First-principles data

DFT (r2SCAN) predicts that Ag (Fm-3m) (+2% uniaxial strain along [001], other dimensions held) has a DOS near E_F (about ±0.2 eV) of 0.265 states/eV per atom and an avg. Fermi velocity v_F of 14.55 10⁵ m/s. When CdF2 (Fm-3m) at ambient pressure is measured, the density is 6.33 g/cm³ (298 K). When CdF2 (fluorite, Fm-3m) at ambient pressure is measured, a = 5.411 Å. DFT (r2SCAN) gives cubic CdF2 (under an applied pressure of 3 GPa) a unit cell dimension a of 5.360 angstrom, a crystallographic density D_x of 6.489 g/cc, a nearest-neighbor distance averaged over all atoms of 2.321 angstrom, a min. Cd–1NN distance of 2.321 angstrom, a longest Cd–neighbour distance in the first coordination sphere of 2.321 angstrom and a relative volume variation of -2.426 %. DFT (PBE) predicts that In3PSb2 (P3m1) has a softest optical mode frequency at q = 0 (negative if unstable) of 31.43 cm⁻¹. DFT (PBE) predicts that HfTi2MoN4 (P3m1) (under an applied pressure of 6 GPa) has a DOS near E_F (about ±0.2 eV) of 0.571 states/eV per atom. HSE06@PBE predicts that GeSi3O8 (C2/m) ((100) plane strained biaxially by +2%) has a theoretical E_g of 5.51 eV. DFT (r2SCAN) predicts that Ba2TiSnO6 (P4/mmm) (+1.5% axial strain in the [110] direction) has a cell volume per atom of 13.6 Å³/atom. WC gives NbW2C3 (P-6m2) (P3m1 site ordering, fraction of unlike pairs = 33%) (remark: doubtful) a DOS near E_F (about ±0.4 eV) of 0.306 states/eV per atom. GLLB-SC gives CdZn3O4 (Cm) (-1% uniaxial strain along [100]) a conduction-band effective mass of 0.20 m₀.